Calculated properties

We ran PBE on RuPtNi2Si4 (space group Pm) (+1.5% uniaxial strain along [100]) and found that its d_max from Pt to its first coordination shell is 2.903 Å and its ⟨ε⊥⟩ is -0.606 %.